{"formula": "(2 1 1)-oriented cubic BaMoO3 surface", "xc": "r2SCAN", "surface energy per unit area [J m-2]": 1.37}
{"formula": "CaNi2Ge2", "sg": "I4/mmm", "case": "(001) surface, no spin", "xc": "r2SCAN", "surface energy per unit area [J m-2]": 1.19}
{"formula": "(0 0 1)-oriented Cs2AgNbS4 surface", "sg": "Fddd, no. 70", "xc": "r2SCAN+rVV10", "surface energy per unit area [J m-2]": 0.19}
{"formula": "(1 1 2)-oriented ScNi2Si2 surface", "sg": "I4/mmm, no. 139", "case": "no spin", "xc": "r2SCAN", "surface energy per unit area [J m-2]": 1.87}
{"formula": "(0 1 2)-oriented Y2MnS4 surface", "sg": "Cmc21, no. 36", "xc": "r2SCAN", "remark": "perhaps lowered by a distortion", "surface energy per unit area [J m-2]": 0.77}
{"formula": "(01-15)-oriented YFe2Al surface", "sg": "R-3m, no. 166", "xc": "r2SCAN", "surface energy per unit area [J m-2]": 1.70}
{"formula": "(21-30)-oriented CrS surface", "sg": "P63/mmc, no. 194", "xc": "r2SCAN", "surface energy per unit area [J m-2]": 0.70}
{"formula": "(11-23)-oriented Sc3MgCo8 surface", "sg": "R3m, no. 160", "xc": "r2SCAN", "surface energy per unit area [J m-2]": 2.14}
{"formula": "(2 1 0)-oriented LiPtZn3 surface", "sg": "P213, no. 198", "xc": "r2SCAN", "surface energy per unit area [J m-2]": 1.12}
{"formula": "(0 1 0)-oriented Cu3AsSe4 surface", "sg": "Pmn21, no. 31", "xc": "r2SCAN", "surface energy per unit area [J m-2]": 0.24}
{"formula": "(21-31)-oriented Ho3ScO6 surface", "sg": "R-3, no. 148", "xc": "r2SCAN+rVV10", "surface energy per unit area [J m-2]": 1.63}
{"formula": "(3 3 1)-oriented NiGaSn surface", "sg": "F-43m, no. 216", "case": "no spin", "xc": "r2SCAN", "surface energy per unit area [J m-2]": 1.07}
{"formula": "(0 0 1)-oriented AuInI4 surface", "sg": "I-4, no. 82", "xc": "r2SCAN+rVV10", "surface energy per unit area [J m-2]": 0.15}
{"formula": "(0 2 1)-oriented ScGeTe4 surface", "sg": "Cmc21, no. 36", "xc": "r2SCAN", "surface energy per unit area [J m-2]": 0.11}
{"formula": "(1 0 0)-oriented TiMnPt2 surface", "sg": "P4/mmm, no. 123", "xc": "r2SCAN", "surface energy per unit area [J m-2]": 2.15}
{"formula": "(1 0 0)-oriented CdV2O4 surface", "sg": "Fd-3m, no. 227", "xc": "r2SCAN", "surface energy per unit area [J m-2]": 1.21}
{"formula": "(1 1 1)-oriented Zr2RhAu3 surface", "sg": "P4mm, no. 99", "xc": "r2SCAN", "surface energy per unit area [J m-2]": 1.51}
{"formula": "ThFe4Co", "sg": "P-6m2", "case": "(10-10) surface", "xc": "r2SCAN", "surface energy per unit area [J m-2]": 1.90}
{"formula": "(1 1 0)-oriented Sc4NiAu3 surface", "sg": "P4/mmm, no. 123", "case": "no spin", "xc": "r2SCAN", "surface energy per unit area [J m-2]": 1.22}
{"formula": "(10-17)-oriented NaCaCl3 surface", "sg": "R-3, no. 148", "xc": "r2SCAN+rVV10", "remark": "perhaps lowered by a distortion", "surface energy per unit area [J m-2]": 0.29}
{"formula": "(21-31)-oriented La3Mn2Sb3O14 surface", "sg": "R-3m, no. 166", "xc": "r2SCAN", "remark": "may be polar", "surface energy per unit area [J m-2]": 1.03}
{"formula": "(0 1 0)-oriented Th5Ni6 surface", "sg": "Cmmm, no. 65", "case": "no spin", "xc": "r2SCAN", "surface energy per unit area [J m-2]": 0.96}
{"formula": "ZrNiSi2", "sg": "Cmcm", "case": "(001) surface, no spin", "xc": "r2SCAN", "surface energy per unit area [J m-2]": 1.55}
{"formula": "(0 1 1)-oriented BaMg2S3 surface", "sg": "Immm, no. 71", "xc": "r2SCAN", "surface energy per unit area [J m-2]": 0.56}
{"formula": "TiRu3Be8", "sg": "P3m1", "case": "(01-11) surface", "xc": "r2SCAN", "surface energy per unit area [J m-2]": 2.96}
{"formula": "(1 0 0)-oriented VO2 surface", "sg": "C2, no. 5", "xc": "r2SCAN", "surface energy per unit area [J m-2]": 0.82}
{"formula": "(2 1 1)-oriented Ru4Ir5 surface", "sg": "I4/mmm, no. 139", "xc": "r2SCAN", "surface energy per unit area [J m-2]": 3.07}
{"formula": "(1 1 0)-oriented zinc-blende MnTe surface", "xc": "r2SCAN", "surface energy per unit area [J m-2]": 0.40}
{"formula": "(1 1 2)-oriented NaFe2GeN surface", "sg": "Cmcm, no. 63", "xc": "r2SCAN", "surface energy per unit area [J m-2]": 1.01}
{"formula": "(2 1 1)-oriented brownmillerite Ca2Al2O5 surface", "xc": "r2SCAN", "surface energy per unit area [J m-2]": 1.60}
{"formula": "(11-21)-oriented YNi4Ga6 surface", "sg": "P-6m2, no. 187", "case": "no spin", "xc": "r2SCAN", "surface energy per unit area [J m-2]": 1.41}
{"formula": "(01-12)-oriented Ir2Pb3 surface", "sg": "R-3c, no. 167", "xc": "r2SCAN", "surface energy per unit area [J m-2]": 0.75}